DFT results

low-density a-InGaZnO4 model with ρ = 5.24 g·cm⁻³, O atom (bonded to 2 In and 1 Zn; 1.60 Å from the defect) at interstitial H (charge +1; as a hydroxyl; nearest metals Zn at 2.4 Å, In at 2.5 Å, In at 2.7 Å, In at 2.7 Å and Zn at 3.6 Å)
functional: HSE06 on r²SCAN geometries
remark: such values missed their lab check; a learned potential made the glass
¹⁷O quadrupole coupling constant (C_Q): 4.45 MHz

C vacancy near the interface of SiO2 on 4H-SiC(11-20), 3.8 Å into the 4H-SiC from interface 1, at a site bonded to 4 Si
functional: DFT-r2SCAN
remark: one site in one model; the same calculation in HSE06 missed its lab check
+2/+1 trap level above the valence band edge of 4H-SiC: 1.12 eV
+1/0 trap level above the valence band edge of 4H-SiC: 1.41 eV
0/-2 trap level above the valence band edge of 4H-SiC: 2.39 eV

lone platinum atom on a free-standing one-layer GaSe membrane with one missing Se atom in the top face
functional: r²SCAN+rVV10
remark: this method missed its lab check; the path crosses beside the opening
saddle-point energy for passing through, measured from the free-atom limit: -3.71 eV
energy of the penetration transition state referenced to bulk Pt: 2.40 eV

Cl-doped Σ9 (114)[1-10] symmetric tilt grain boundary in fcc Cu, substituting for Cu, 3.69 solute atoms per nm²
functional: PBEsol + Landauer transport
remark: the same calculation in r2SCAN missed its lab check on pure metals' clean boundaries; a lower structure may exist; the solute changed the boundary's structure; may not be converged; the boundary changed form in its last relaxation
increase in resistance-area product over the clean boundary: 0.312 fΩ m²
resistance-area product: 0.430 fΩ m²
mean electron reflection probability: 32.8 %
Landauer conductance per unit cross-sectional area: 0.7632 ×10¹⁵ S/m²

amorphous SiO2 with 4.1 OH per nm², reaction O-[C3H9Si]* + Ru(dmpd)2 → O-Ru(dmpd)* + [C3H9Si]dmpd (Ru(dmpd)2 = bis(2,4-dimethylpentadienyl)ruthenium) at a full inhibitor layer of (dimethylamino)trimethylsilane (bound by SiMe3(NMe2) + H* → SiC3H9* + C2H7N; 2.8 per nm²), less one molecule per cell,, 1.45 nm² cell, gas at 10 Pa
functional: transition-state theory on HSE06-D3(BJ)//r²SCAN+rVV10
remark: not checked against measurements; from a constrained structure, not a true saddle; one patch of a glass that a learned potential made; the final products' energy is unknown; the slab has a lower form; with estimated vibrations
log10(r_net / s⁻¹) per site at 150 °C, competing reactions neglected: -28.0
log10(r_net / s⁻¹) per site at 250 °C, competing reactions neglected: -22.9
log10(r_net / s⁻¹) per site at 350 °C, competing reactions neglected: -19.4

bare, unpassivated NiSi(010) (space group No. 62, Pnma setting, b shortest), intact adsorbed pyridine, coverage 0.89 per nm²
functional: r²SCAN on r²SCAN+rVV10 geometries
remark: the thin slab distorts; the surface is metastable, as it has a lower form
Φ (with adsorbate): 3.93 eV

single Rh adatom on the Mo(110) surface
functional: r²SCAN+rVV10
remark: this method missed its lab check on barriers
hopping diffusion barrier E_hop along the lowest-barrier direction: 0.657 eV

polar Pca2₁ phase of ZrO2 with 12.5 cat.% Ti, stress-free, one quasi-random Zr28Ti4O64 cell, single domain, axis 1 the long one and 3 along the polarization as counted from fluorite
functional: r²SCAN+rVV10
remark: not checked against measurements; uncertain, as one strain is very soft
d33: -5.5 pm/V
d31: -16.0 pm/V
d32: -4.6 pm/V
d15: -8.0 pm/V
d24: 7.4 pm/V

the gas-phase reaction Y(nPr)3 → YH(nPr)2 + propene
functional: PBE0-D3(BJ)
remark: not checked against measurements; the saddle lies below the separated products
enthalpy of activation at 298 K (one step): 66.8 kJ mol⁻¹
single-step entropy of activation, ΔS‡, at 298 K and 1 bar: 6 J/(mol K)

β-Ga2O3, Cr_{Ga} center, on the Ga site with 4 O neighbours at a mean 1.84 Å, net spin 0 μB at charge +3 and 1 μB at charge +2
functional: DD-r²SCAN
mass-weighted displacement ΔQ between charge states +3 and +2: 2.18 amu^½ Å
largest atom displacement on changing charge state, +3/+2: 0.15 angstrom

free-standing GeO2(001) thin film (rutile, P42/mnm, 13 cation layers), bare
functional: r²SCAN+rVV10
remark: not checked against measurements
layer-averaged cation Bader charge (cation layer 7 from the surface, mean of top and bottom): 2.59 e

TiN (Fm-3m), under a constant hydrostatic tension of 2 GPa, in tension along [111], other stresses relaxed, stress and strain counted from the hydrostatic state
functional: DFT-r2SCAN
remark: past the first instability in r2SCAN
lateral strain in the [1-10] direction at 15% elongation: -2.6 %
lateral strain in the [1-10] direction at 17.5% elongation: -2.8 %
lateral strain in the [1-10] direction at 20% elongation: -3.0 %
lateral strain in the [1-10] direction at 22.5% elongation: -3.2 %
lateral strain in the [1-10] direction at 25% elongation: -3.3 %
lateral strain in the [1-10] direction at 27.5% elongation: -3.4 %

the gas-phase dissociative ionization e⁻ + SiF(OMe) → Si(OMe) + F⁺ + 2 e⁻
functional: r²SCAN-D4//ωB97X-D3(BJ)
remark: not checked against measurements
0 K thermochemical threshold energy: 23.94 eV

the reaction Ir(CH2CHCH2)2(CH2CHCH)* → Ir(CH2CHCH2)2* + CH2CHCH* on Al/Ir-terminated IrAl(110)
functional: harmonic transition-state theory on optB88-vdW//rev-vdW-DF2
remark: the same calculation in rev-vdW-DF2 missed its lab check on barriers; a bond is so stretched that an adsorbate may be little more than its pieces
common logarithm of the rate constant of the back reaction in s⁻¹ per site, at 300 °C and unit coverages: 8.2

MoP (P-6m2), suspended (0001)-oriented film, 1.11 nm in thickness,, 7 atomic layers, both faces Mo-terminated, with 5.5 O atoms/nm² adsorbed in an ordered layer on the top face, 300 K, current along [11-20]
functional: RPBE on rescaled r²SCAN geometries
remark: not checked against measurements
ballistic Landauer conductance per unit width at μ − EF = -0.2 eV: 9.28 G₀/nm
ballistic Landauer conductance per unit width at μ − EF = -0.1 eV: 8.35 G₀/nm
ballistic Landauer conductance per unit width at μ − EF = +0.1 eV: 6.30 G₀/nm
ballistic Landauer conductance per unit width at μ − EF = +0.2 eV: 5.78 G₀/nm

reaction Al(Cp)* → Al* + (Cp)* on Al-terminated θ-CuAl2(001) precovered with 10.9 Al per nm², 1.46 nm² cell
functional: r²SCAN+rVV10//rev-vdW-DF2
remark: the same calculation in rev-vdW-DF2 missed its lab check on clean surfaces' barriers; an adsorbed state may be short-lived
reverse activation energy relative to the separately adsorbed products: 0.77 eV

amorphous InGaZnO_x (In/Ga/Zn molar ratio 1/3/6), In atom (bonded to 5 O; 3.81 Å from the defect) at interstitial H (charge +1; as a hydroxyl; nearest metals Zn at 2.4 Å, Ga at 2.4 Å, Ga at 2.5 Å, Ga at 2.5 Å and Zn at 2.6 Å)
functional: HSE06 on r²SCAN geometries
remark: such values missed their lab check, which had only other elements; a learned potential made the glass; includes a lasting rearrangement of the glass
¹¹⁵In quadrupolar coupling constant C_Q: 175 MHz

borophosphosilicate glass with three B and two P to 14 Si (modelled as Si28B6P4O75), reaction Si-O + H2O → Si-OH + H-O of one molecule with one Si-O bond, at one 1.64 Å bond picked as typical, with the attacked Si bonded to 4 O, and the leaving O to 2 Si at an angle of 128° to the bond
functional: r²SCAN+rVV10
remark: the glass is a bond-switching model
ZPE(pre-reaction complex) − ZPE(free molecule) − ZPE(empty glass): 0.08 eV
zero-point contribution to the energy of reaction (referenced to the isolated molecule and pristine glass): 0.09 eV

Ru (0001), bare, reaction MoCp2H2 → MoH(C5H5)2* + H* (MoCp2H2 = bis(cyclopentadienyl)dihydridomolybdenum), 1.01 nm² cell, gas at 10 Pa
functional: transition-state theory on r²SCAN+rVV10
remark: this method missed its lab check on sticking probabilities; a higher saddle may lie on the way; a lower path may exist; a structure isn't fully relaxed; crowded by its periodic images; the adsorbed molecule has a nearly broken bond; with estimated vibrations
log10(A / s⁻¹) for the reaction from the adsorbed state at 250 °C: 13.1
log10(k/s⁻¹) from the adsorbed state at 250 °C: -3.2

amorphous In-Ga-Zn oxide (In:Ga:Zn = 1:3:2), O atom (bonded to 1 In, 1 Ga and 1 Zn; 3.45 Å from the defect) at an O vacancy (charge 0; the missing O was bonded to 2 In, 1 Ga and 1 Zn; nearest metals In at 1.8 Å, In at 1.9 Å, Ga at 2.2 Å, Zn at 2.5 Å and Ga at 3.6 Å)
functional: DFT-r2SCAN
remark: such values missed their lab check; a learned potential made the glass
¹⁷O quadrupole coupling constant (C_Q): 4.85 MHz
ηQ: 0.68

GaN, Na_{Ga} center, net spin 3 μB at charge +1 and 2 μB at charge 0
functional: HISS
remark: the spin is unsure; such values missed their lab check
PL band width W(0 K) for electron capture by the +1 state: 0.43 eV

elementary step CCHCHCCHCO* + * → CHCCHCHC* + CO* on Rh(211)
functional: harmonic transition-state theory on RPBE//rev-vdW-DF2
log10 of the forward rate coefficient in s⁻¹ at 200 °C: 9.0
log10 of the forward rate coefficient in s⁻¹ at 300 °C: 9.8
log10 of the forward rate coefficient in s⁻¹ at 400 °C: 10.4
common logarithm of the rate constant of the back reaction in s⁻¹ per site, at 300 °C and unit coverages: -1.0

hydroxyl-terminated α-Al2O3(0001) at a bridging OH coverage of 15.3 nm⁻², C atom (bonded to 3 H and C; one of 3 alike) of intact adsorbed GaEt3, coverage 0.73 per nm²
functional: HSE06 ΔSCF on r²SCAN+rVV10 geometries
remark: not checked against measurements
carbon 1s core-electron binding energy shift (ΔCEBE) relative to the C site bonded to 3 H and one C in gaseous Ga(C2H5)3: -1.48 eV

the gas-phase dissociative electron attachment e⁻ + Nb(NtBu)(OH)3 → Nb(NtBu)(OH)2 + OH⁻
functional: B2GP-PLYP-D3(BJ)//ωB97X-D3(BJ)
remark: not checked against measurements
0 K thermochemical threshold energy: 3.35 eV